{"formula": "OH-terminated α-cristobalite SiO2(101) with 4.9 OH nm⁻² as single silanols", "case": "reaction O-SiH(OH)2* + H2O → O-Si(OH)3* + H2 (co-reactant's ligand exchange; following O-H* + SiH(NMe2)3 → O-SiH(NMe2)2* + HNMe2 and then O-SiH(NMe2)2* + H2O → O-SiH(NMe2)(OH)* + HNMe2 and then O-SiH(NMe2)(OH)* + H2O → O-SiH(OH)2* + HNMe2; the grafted Si is bonded to one O of the surface), in-plane supercell area of 1.63 nm²", "xc": "r2SCAN+rVV10", "highest occupied orbital energy E_HOMO of the unreacted slab (vacuum level at zero) [eV]": -8.21, "vacuum-aligned lowest empty level of the slab before the surface reaction [eV]": -1.48, "Δμ⊥ per cell (TS minus unreacted surface, positive toward vacuum) [e Å]": -0.13}